DD-r²SCAN gives the Nb-Si pair (Nb_Hf–Si_Hf) in monoclinic HfO₂ (spin state with total moment 1 μB for defect charge +2 and 0 μB for defect charge +1) (remark: the same atoms are lower as another defect; from an extrapolated curve; such values missed their lab check) a reorganization energy in charge state +2, from the optimized geometry of charge state +1 of 1.25 eV and a Huang–Rhys factor S for relaxation in charge state +2 from the geometry of charge state +1 of 37.
DD-r²SCAN gives the Al-Fe pair (Al_Si–Feᵢ) in diamond cubic Si (spin state with total moment 4 μB for defect charge +1 and 3 μB for defect charge 0) (remark: such values missed their lab check) a reorganization energy in charge state +1, from the optimized geometry of charge state 0 of 0.10 eV, a Huang–Rhys factor S for relaxation in charge state +1 from the geometry of charge state 0 of 5.4, an effective phonon energy at charge +1, +1/0 configuration coordinate of 18 meV, a reorganization energy in charge state 0, from the optimized geometry of charge state +1 of 0.11 eV, a Huang–Rhys factor S for relaxation in charge state 0 from the geometry of charge state +1 of 6.3 and an effective phonon energy at charge 0, +1/0 configuration coordinate of 18 meV.
r2SCAN meta-GGA predicts that Ti on the Hf site (Ti_Hf) in ordered Hf₀.₅Zr₀.₅O₂ (space group Pc) (spin state with total moment 1 μB for defect charge -1 and 2 μB for defect charge -2) (remark: from an extrapolated curve; such values missed their lab check) has a reorganization energy in charge state -2, from the optimized geometry of charge state -1 of 0.59 eV and a Huang–Rhys factor S for relaxation in charge state -2 from the geometry of charge state -1 of 10.
HSE06 hybrid DFT predicts that the Al-vacancy pair (Al_Zn–V_Ga) in InGaZnO₄ (space group P2/m) (ordered cation arrangement, net magnetization 1 μB (q = +1), 0 μB (q = 0)) (remark: one charge is never the lowest (negative U); such values missed their lab check) has a reorganization energy in charge state +1, from the optimized geometry of charge state 0 of 1.37 eV, a Huang–Rhys factor S for relaxation in charge state +1 from the geometry of charge state 0 of 44, an effective phonon energy at charge +1, +1/0 configuration coordinate of 27 meV, a reorganization energy in charge state 0, from the optimized geometry of charge state +1 of 1.54 eV, a Huang–Rhys factor S for relaxation in charge state 0 from the geometry of charge state +1 of 50 and an effective phonon energy at charge 0, +1/0 configuration coordinate of 28 meV.
r2SCAN meta-GGA predicts that the As-H pair (As_Si–Hᵢ) in 4H-SiC (cubic-like Si lattice site (k), N↑ − N↓ = 1 at charge +1 and 0 at charge 0 (moments in μB), local-minimum but not lowest-energy structure at charge +1) (remark: one charge is never the lowest (negative U); such values missed their lab check) has a reorganization energy in charge state +1, from the optimized geometry of charge state 0 of 0.47 eV, a Huang–Rhys factor S for relaxation in charge state +1 from the geometry of charge state 0 of 7.2, an effective phonon energy at charge +1, +1/0 configuration coordinate of 60 meV, a reorganization energy in charge state 0, from the optimized geometry of charge state +1 of 0.58 eV, a Huang–Rhys factor S for relaxation in charge state 0 from the geometry of charge state +1 of 7.9 and an effective phonon energy at charge 0, +1/0 configuration coordinate of 69 meV.
DD-r²SCAN gives a vacancy of Al next to a vacancy of N in wurtzite AlN (space group P63mc) (net spin 1 μB at charge -1 and 0 μB at charge -2) (remark: such values missed their lab check) a reorganization energy in charge state -1, from the optimized geometry of charge state -2 of 1.01 eV, a Huang–Rhys factor S for relaxation in charge state -1 from the geometry of charge state -2 of 23, an effective phonon energy at charge -1, -1/-2 configuration coordinate of 38 meV, a reorganization energy in charge state -2, from the optimized geometry of charge state -1 of 1.24 eV, a Huang–Rhys factor S for relaxation in charge state -2 from the geometry of charge state -1 of 25 and an effective phonon energy at charge -2, -1/-2 configuration coordinate of 45 meV.
r2SCAN meta-GGA predicts that the Al-H pair (Al_Si–Hᵢ) in α-quartz SiO₂ (space group P3₂21) (spin state with total moment 1 μB for defect charge -1 and 0 μB for defect charge -2) (remark: one charge is never the lowest (negative U); the pair isn't bound at some charges; such values missed their lab check) has a reorganization energy in charge state -1, from the optimized geometry of charge state -2 of 2.34 eV and a reorganization energy in charge state -2, from the optimized geometry of charge state -1 of 2.48 eV.
DD-r²SCAN gives Sb on Ga's site in beta-Ga2O3 (space group C2/m) (on the Ga site with 6 O neighbours at a mean 2.00 Å, net spin 1 μB at charge +1 and 0 μB at charge 0) (remark: one charge is never the lowest (negative U); such values missed their lab check) a reorganization energy in charge state +1, from the optimized geometry of charge state 0 of 1.33 eV, a Huang–Rhys factor S for relaxation in charge state +1 from the geometry of charge state 0 of 31, an effective phonon energy at charge +1, +1/0 configuration coordinate of 38 meV, a reorganization energy in charge state 0, from the optimized geometry of charge state +1 of 1.21 eV, a Huang–Rhys factor S for relaxation in charge state 0 from the geometry of charge state +1 of 27 and an effective phonon energy at charge 0, +1/0 configuration coordinate of 38 meV.
HISS gives Cr on Cd's site in zinc-blende CdTe (space group F-43m) (net spin 4 μB at charge 0 and 5 μB at charge -1) (remark: such values missed their lab check) a reorganization energy in charge state 0, from the optimized geometry of charge state -1 of 0.17 eV, a Huang–Rhys factor S for relaxation in charge state 0 from the geometry of charge state -1 of 18, an effective phonon energy at charge 0, 0/-1 configuration coordinate of 8 meV, a reorganization energy in charge state -1, from the optimized geometry of charge state 0 of 0.18 eV, a Huang–Rhys factor S for relaxation in charge state -1 from the geometry of charge state 0 of 18 and an effective phonon energy at charge -1, 0/-1 configuration coordinate of 8 meV.
r2SCAN meta-GGA gives N at an interstitial site (Nᵢ) in monoclinic ZrO₂ (total magnetic moment 0 μB for q = +1 and 1 μB for q = 0, metastable configuration at q = +1) (remark: a lower electronic state was found; one charge is never the lowest (negative U); from an extrapolated curve; such values missed their lab check) a reorganization energy in charge state 0, from the optimized geometry of charge state +1 of 4.16 eV.
r2SCAN meta-GGA gives the Ti-vacancy pair (Ti_In–V_In) in bixbyite In₂O₃ (In sites: CN = 6 to O, d_avg = 2.18 Å, and CN = 6 to O, d_avg = 2.19 Å, M = 2 μB (q = +2), 1 μB (q = +1)) (remark: the same atoms are lower as another defect; one charge would lose its carrier to a band; from an extrapolated curve; such values missed their lab check) a reorganization energy in charge state +2, from the optimized geometry of charge state +1 of 0.47 eV and a Huang–Rhys factor S for relaxation in charge state +2 from the geometry of charge state +1 of 14.
HISS gives Sb on the Zn site (Sb_Zn) in zincite (ZnO) (total magnetic moment 0 μB for q = +3 and 1 μB for q = +2, metastable configuration at q = +3) (remark: one charge is never the lowest (negative U); from an extrapolated curve; such values missed their lab check) a reorganization energy in charge state +2, from the optimized geometry of charge state +3 of 0.92 eV and a Huang–Rhys factor S for relaxation in charge state +2 from the geometry of charge state +3 of 18.
DD-r²SCAN gives Si on the Al site (Si_Al) in theta-Al₂O₃ (space group C2/m) (aluminum site having 4 oxygen neighbours, mean distance 1.77 Å, excess of spin-up over spin-down worth 0 μB at charge +1 and 1 μB at charge 0) (remark: one charge is never the lowest (negative U); from an extrapolated curve; such values missed their lab check) a reorganization energy in charge state 0, from the optimized geometry of charge state +1 of 2.69 eV and a Huang–Rhys factor S for relaxation in charge state 0 from the geometry of charge state +1 of 38.
r2SCAN meta-GGA gives the B-Fe pair (B_Ga–Fe_Ga) in hexagonal GaN (spin state with total moment 4 μB for defect charge +1 and 5 μB for defect charge 0) (remark: may be a broken-symmetry spin state; from an extrapolated curve; such values missed their lab check) a reorganization energy in charge state +1, from the optimized geometry of charge state 0 of 0.55 eV and a Huang–Rhys factor S for relaxation in charge state +1 from the geometry of charge state 0 of 15.
HISS predicts that B on the Mg site (B_Mg) in MgO (space group Fm-3m) (spin state with total moment 0 μB for defect charge +1 and 1 μB for defect charge 0) (remark: such values missed their lab check) has a reorganization energy in charge state +1, from the optimized geometry of charge state 0 of 2.17 eV, a Huang–Rhys factor S for relaxation in charge state +1 from the geometry of charge state 0 of 26, an effective phonon energy at charge +1, +1/0 configuration coordinate of 81 meV, an effective phonon energy at charge 0, +1/0 configuration coordinate of 81 meV and a photoluminescence linewidth at 0 K for recombination of a valence-band hole with the defect in charge state 0 of 0.95 eV.
HISS gives a Te vacancy (V_Te) in zinc-blende ZnTe (spin state with total moment 1 μB for defect charge +1 and 0 μB for defect charge 0) (remark: one charge is never the lowest (negative U); such values missed their lab check) a reorganization energy in charge state 0, from the optimized geometry of charge state +1 of 1.32 eV.
HISS gives Au on Ti's site in rutile TiO2 (space group P42/mnm) (net spin 1 μB at charge -2 and 0 μB at charge -3, in a metastable form at charge -2) (remark: depends on the cell's size; a lower state was found; such values missed their lab check) a reorganization energy in charge state -2, from the optimized geometry of charge state -3 of 0.86 eV, a Huang–Rhys factor S for relaxation in charge state -2 from the geometry of charge state -3 of 17, an effective phonon energy at charge -2, -2/-3 configuration coordinate of 43 meV, a reorganization energy in charge state -3, from the optimized geometry of charge state -2 of 0.80 eV, a Huang–Rhys factor S for relaxation in charge state -3 from the geometry of charge state -2 of 17 and an effective phonon energy at charge -3, -2/-3 configuration coordinate of 37 meV.
HISS gives the Si-H pair (Si_Ge–Hᵢ) in Ge-I (spin state with total moment 0 μB for defect charge +1 and 1 μB for defect charge 0) (remark: one charge is never the lowest (negative U); such values missed their lab check) a reorganization energy in charge state +1, from the optimized geometry of charge state 0 of 0.08 eV, a Huang–Rhys factor S for relaxation in charge state +1 from the geometry of charge state 0 of 4.3, an effective phonon energy at charge +1, +1/0 configuration coordinate of 20 meV, a reorganization energy in charge state 0, from the optimized geometry of charge state +1 of 0.07 eV, a Huang–Rhys factor S for relaxation in charge state 0 from the geometry of charge state +1 of 3.9 and an effective phonon energy at charge 0, +1/0 configuration coordinate of 17 meV.
HISS gives a Ge vacancy (V_Ge) in alpha-quartz GeO₂ (spin state with total moment 1 μB for defect charge -3 and 0 μB for defect charge -4) (remark: one charge is never the lowest (negative U); an unsure charge correction; such values missed their lab check) a reorganization energy in charge state -3, from the optimized geometry of charge state -4 of 2.76 eV and a reorganization energy in charge state -4, from the optimized geometry of charge state -3 of 1.55 eV.
HISS gives the Se-H pair (Se_As–Hᵢ) in cubic GaAs (total magnetic moment 0 μB for q = +2 and 1 μB for q = +1, metastable configuration at q = +1) (remark: one charge is never the lowest (negative U); the pair isn't bound at some charges; such values missed their lab check) a reorganization energy in charge state +2, from the optimized geometry of charge state +1 of 0.47 eV, a Huang–Rhys factor S for relaxation in charge state +2 from the geometry of charge state +1 of 20, an effective phonon energy at charge +2, +2/+1 configuration coordinate of 23 meV, a reorganization energy in charge state +1, from the optimized geometry of charge state +2 of 0.35 eV, a Huang–Rhys factor S for relaxation in charge state +1 from the geometry of charge state +2 of 19 and an effective phonon energy at charge +1, +2/+1 configuration coordinate of 18 meV.
HISS gives Sc on the Y site (Sc_Y) in cubic Y₂O₃ (space group Ia-3) (yttrium site having 6 oxygen neighbours, mean distance 2.28 Å, excess of spin-up over spin-down worth 0 μB at charge 0 and 1 μB at charge -1) (remark: from an extrapolated curve; such values missed their lab check) a reorganization energy in charge state -1, from the optimized geometry of charge state 0 of 1.41 eV and a Huang–Rhys factor S for relaxation in charge state -1 from the geometry of charge state 0 of 36.
HISS gives C on the O site (C_O) in hexagonal La₂O₃ (space group P-3m1) (total magnetic moment 0 μB for q = +4 and 1 μB for q = +3, metastable configuration at q = +4) (remark: one charge is never the lowest (negative U); such values missed their lab check) a reorganization energy in charge state +4, from the optimized geometry of charge state +3 of 1.43 eV, a Huang–Rhys factor S for relaxation in charge state +4 from the geometry of charge state +3 of 42, an effective phonon energy at charge +4, +4/+3 configuration coordinate of 30 meV, a reorganization energy in charge state +3, from the optimized geometry of charge state +4 of 1.37 eV, a Huang–Rhys factor S for relaxation in charge state +3 from the geometry of charge state +4 of 42 and an effective phonon energy at charge +3, +4/+3 configuration coordinate of 28 meV.